## Ba12TiRu3O28 (space group P1)
HSE results
calculated smallest direct band-gap energy E$_g$,dir: 0.39 eV

## AgZnZr (space group P4/nmm)
r²SCAN results
magnetization M: 0.00 μ_B/atom

## Ni$_2$Si$_3$Zr (space group I4/mmm), $\mathrm{H_{i}}$ defect
r²SCAN results
change in total magnetic moment of the cell on adding one H atom: 0.00 μ_B

## GaSc$_2$Te (space group Cmcm)
r²SCAN+rVV10 results
shear modulus of elasticity: 46 GPa
Young's modulus E: 113 GPa

## GaPu$_2$ (space group P6$_3$/mmc)
r²SCAN results
volumetric mass density: 12.65 g/cc
energy relative to competing phases: 41 meV atom⁻¹
E$_{coh}$ per atom: 3.51 eV per atom
density of states at the Fermi energy: 0.94 per eV per atom

## CuGa$_2$Rh (space group Fm-3m)
r²SCAN results
volumetric mass density: 9.46 g/cc
energy relative to competing phases: 146 meV atom⁻¹
E$_{coh}$ per atom: 4.08 eV per atom
density of states at the Fermi energy: 0.37 per eV per atom

## MgGeTeO6 (space group P-31c)
DD-r²SCANH with spin-orbit coupling results
DD-r²SCANH E$_g$(min. direct) − E$_g$(fundamental): 0.11 eV

## AgSe$_2$ (space group Pa-3)
r²SCAN results
shear modulus of elasticity: 18 GPa
Young's modulus E: 49 GPa

## orthorhombic ZnGeN2 (space group Pna21), (010) surface, against: GaN
r²SCAN+rVV10 results
ionization potential (semilocal DFT): 6.33 eV
electron affinity (semilocal DFT): 4.03 eV

## PtTeY$_4$ (space group Pnma)
HSE results
calculated bandgap energy: 0.00 eV

## Co$_2$Ge$_2$La(1 0 3) (space group I4/mmm)
the study of adsorption in BEEF-vdW (on RPBE's structures) results
standard deviation of the hydrogen adsorption energy over the BEEF-vdW ensemble: 0.11 eV

## OsTaZr(2 1 1) (space group Imma)
r²SCAN results
vacuum work function: 4.12 eV

## Nb$_2$O$_7$Sn$_2$ (space group C2/m), start: r²SCAN
G0W0@r²SCAN results
G0W0-corrected r2SCAN minimum direct band gap: 3.36 eV
G₀W₀/r²SCAN gap difference E$_g$(direct) − E$_g$(fundamental): 0.22 eV

## MnPt$_2$Se$_6$ (space group P-31m)
r²SCAN+rVV10 results
cell volume per atom: 21.1 Å³/atom

## Ag16GaAl8B7S32 (space group I-4)
B3LYP results
cell volume per atom: 19.9 Å³/atom

## Fe$_5$Si (space group P-3m1), $\mathrm{V_{Fe}}^{0}$ defect
r²SCAN results
vacancy-induced change in total magnetic moment: -1.87 μ_B